DFT results

Q: What does HSE06 give for Al1 As1 Be1 Te1 [Pca21, #29]?
A: The HSE06 Raman shift of the most intense line above 50 cm⁻¹ is 158 cm^-1, the Raman scattering efficiency of the strongest peak above 50 cm⁻¹ (HSE06) is 556.8 10⁻⁹ per cm and steradian, the HSE06 differential Raman cross section per unit volume summed over all non-LO lines above 50 cm⁻¹ is 1556.8 10⁻⁹ per cm and steradian, the area of the most intense Raman band as a percentage of the total spectral area (HSE06) is 36 % and the highest zone-centre vibrational wavenumber from HSE06, excluding the LO shift is 523 cm^-1.

Task: estimate the HSE06 result for Mg2 Nb2 O7 [C2/m, #12].
Answer: HSE06 Raman shift of the most intense line above 50 cm⁻¹ 905 cm^-1, Raman scattering efficiency of the strongest peak above 50 cm⁻¹ (HSE06) 185.3 10⁻⁹ per cm and steradian, HSE06 differential Raman cross section per unit volume summed over all non-LO lines above 50 cm⁻¹ 438.9 10⁻⁹ per cm and steradian, area of the most intense Raman band as a percentage of the total spectral area (HSE06) 42 % and highest zone-centre vibrational wavenumber from HSE06, excluding the LO shift 937 cm^-1